crystal & symmetry & system & theory & surface energy [J/m²] \\
\hline
Cu2 Nb1 Ti1 & P2/m & (100) facet, 14.4 Å film & PBEsol & 2.36 \\